Computed values

## ordered Sc0.5In0.125Al0.25Ga0.125N [P2/m], Al-site Ge, substitution level 1/4
LDA results
remark: doubtful: it includes the strain energy of another functional's geometry
substitution energy: 3.37 eV

## ordered Hf1.5Zr0.5MoN3 [R3], Zr-site Pb, substitution level 1/4
PET-MAD-S 1.6 (machine-learned potential) results
substitution energy: 5.95 eV

## ordered AlSe0.5S0.5, Se-site As in a sheet, substitution level 1/9
PBEsol results
substitution energy: 2.16 eV

## TiTaC2 [R-3m], B substituting for C, 1 in 14
PBEsol results
substitution energy: 0.50 eV

## tetradymite-type Sb2SeTe2, Te-site Bi, substitution level 1/14
PET-OMat-S (machine-learned potential) results
remark: doubtful: it includes the strain energy of another functional's geometry
substitution energy: 0.53 eV

## cadmium indium vanadium arsenide Cd2InVAs4 [I-4], Cd-site Au (site 2 of 2), substitution level 1/8
PET-OMat-S (machine-learned potential) results
substitution energy: 0.73 eV

## Li2SrGeS4 [I-42m], Ge-site Ga, biaxial ε∥ = +0.8% on (001), doping level 1/4
PBE results
remark: doubtful: it includes the strain energy of another functional's geometry
substitution energy: 0.64 eV

## ordered LiCuSe0.5Te0.5 [P4mm], Te-site As, substitution level 1/4
revTPSS results
remark: doubtful: it includes the strain energy of another functional's geometry
substitution energy: 0.29 eV

## MgNi2Ga intermetallic [Fm-3m], Mg-site Mn, substitution level 1/8
SevenNet-l3i5 (machine-learned potential) results
substitution energy: 0.19 eV

## ordered Mg0.5Cd0.25Zn0.25O [Cm], Cd-site In (site 2 of 2), substitution level 1/4
r2SCAN results
substitution energy: 0.46 eV

## body-centered cubic W, substitutional Cu impurity, substitution level 1/32
r2SCAN results
remark: doubtful
substitution energy: 1.60 eV

## rhombohedral Sb, substitutional Sn impurity, substitution level 1/32
PET-MAD-S 1.6 (machine-learned potential) results
substitution energy: 0.00 eV

## In5Al2P7 [Cm], Si substituting for Al (site 1 of 2), 1 in 6
r2SCAN+D4 results
remark: doubtful: it includes the strain energy of another functional's geometry
substitution energy: 2.21 eV

## AlIn [P4/mmm], Zn substituting for In, 1 in 16
PBE results
substitution energy: 0.21 eV

## Tl2SbBi [P4/mmm], Bi-site S, substitution level 1/8
optB88-vdW results
remark: doubtful: it includes the strain energy of another functional's geometry
substitution energy: -0.16 eV

## FeSi-type CoSi, Co-site Fe, substitution level 1/16
PBE results
substitution energy: 0.31 eV